{"compound": "PrFeGe3", "space_group": "I4mm", "method": "r2SCAN", "number of electrons in occupied 5d states per Pr atom": 2.3, "centre of gravity of the occupied Pr 5d states with respect to the Fermi energy [eV]": -2.97, "number of electrons in occupied 3d states per Fe atom": 7.0, "centre of gravity of the occupied Fe 3d states with respect to the Fermi energy [eV]": -2.09, "number of electrons in occupied 4s states per Ge atom": 1.5, "centre of gravity of the occupied Ge 4s states with respect to the Fermi energy [eV]": -8.52}
{"compound": "Sr₂Pt₄Zn₃In intermetallic", "space_group": "P4̄m2", "method": "r2SCAN", "number of electrons in occupied 5d states per Pt atom": 9.4, "centre of gravity of the occupied Pt 5d states with respect to the Fermi energy [eV]": -3.11, "number of electrons in occupied 3d states per Zn atom": 10, "centre of gravity of the occupied Zn 3d states with respect to the Fermi energy [eV]": -7.25, "number of electrons in occupied 5s states per In atom": 1.5, "centre of gravity of the occupied In 5s states with respect to the Fermi energy [eV]": -5.84}
{"compound": "Mg3Pd12Sb", "space_group": "P4/mmm", "method": "r2SCAN", "number of electrons in occupied 4d states per Pd atom": 9.4, "centre of gravity of the occupied Pd 4d states with respect to the Fermi energy [eV]": -2.62, "number of electrons in occupied 5s states per Sb atom": 1.6, "centre of gravity of the occupied Sb 5s states with respect to the Fermi energy [eV]": -9.63, "number of electrons in occupied 5p states per Sb atom": 3.0, "centre of gravity of the occupied Sb 5p states with respect to the Fermi energy [eV]": -4.89}
{"compound": "Ta2Ga3Al", "space_group": "C2/m", "method": "r2SCAN", "number of electrons in occupied 3p states per Al atom": 2.1, "centre of gravity of the occupied Al 3p states with respect to the Fermi energy [eV]": -3.79}
{"compound": "K4Y3MnTe8", "space_group": "R-3m", "method": "r²SCAN+rVV10", "number of electrons in occupied 3p states per K atom": 6.0, "centre of gravity of the occupied K 3p states with respect to the Fermi energy [eV]": -13.90, "number of electrons in occupied 4d states per Y atom": 1.8, "number of electrons in occupied 3d states per Mn atom": 5.3, "centre of gravity of the occupied Mn 3d states with respect to the Fermi energy [eV]": -3.36, "number of electrons in occupied 5s states per Te atom": 1.8}
{"compound": "SrScGa intermetallic", "space_group": "P4/nmm", "method": "r2SCAN", "number of electrons in occupied 3d states per Sc atom": 1.7, "Sc 3d-band center vs. VBM (occupied states) [eV]": -1.01, "number of electrons in occupied 4s states per Ga atom": 1.4, "Ga 4s-band center vs. VBM (occupied states) [eV]": -5.76, "number of electrons in occupied 4p states per Ga atom": 3.4, "Ga 4p-band center vs. VBM (occupied states) [eV]": -1.02}
{"compound": "strontium palladium oxide (SrPdO₂)", "space_group": "Cmcm", "method": "r2SCAN", "number of electrons in occupied 4d states per Pd atom": 8.6, "Pd 4d-band center vs. VBM (occupied states) [eV]": -3.28, "number of electrons in occupied 2p states per O atom": 5.1, "O 2p-band center vs. VBM (occupied states) [eV]": -3.93}
{"compound": "scandium aluminum germanide (Sc₂AlGe₂)", "space_group": "P4/mbm", "method": "r2SCAN", "number of electrons in occupied 3d states per Sc atom": 2.0, "centre of gravity of the occupied Sc 3d states with respect to the Fermi energy [eV]": -2.30, "number of electrons in occupied 3p states per Al atom": 2.2, "centre of gravity of the occupied Al 3p states with respect to the Fermi energy [eV]": -4.22, "number of electrons in occupied 4s states per Ge atom": 1.3, "centre of gravity of the occupied Ge 4s states with respect to the Fermi energy [eV]": -9.63}
{"compound": "Rb₃PO₄·7H₂O", "space_group": "P2₁", "method": "r2SCAN", "number of electrons in occupied 2p states per O atom": 5.1, "O 2p-band center vs. VBM (occupied states) [eV]": -3.07}
{"compound": "barium rhodium titanium oxide (Ba₂RhTiO₆)", "space_group": "Fm3̄m", "method": "r2SCAN", "number of electrons in occupied 2p states per O atom": 5.1, "centre of gravity of the occupied O 2p states with respect to the Fermi energy [eV]": -3.04}
{"compound": "Zr4NiRu3", "space_group": "Pmmm", "method": "r2SCAN", "number of electrons in occupied 4d states per Zr atom": 3.0, "centre of gravity of the occupied Zr 4d states with respect to the Fermi energy [eV]": -2.80, "number of electrons in occupied 3d states per Ni atom": 8.8, "centre of gravity of the occupied Ni 3d states with respect to the Fermi energy [eV]": -2.54, "number of electrons in occupied 4d states per Ru atom": 7.4, "centre of gravity of the occupied Ru 4d states with respect to the Fermi energy [eV]": -2.79}
{"compound": "nickel titanium molybdenum oxide (NiTiMoO₆)", "space_group": "P4₂nm", "method": "r²SCAN+U", "number of electrons in occupied 2p states per O atom": 4.9, "O 2p-band center vs. VBM (occupied states) [eV]": -2.94}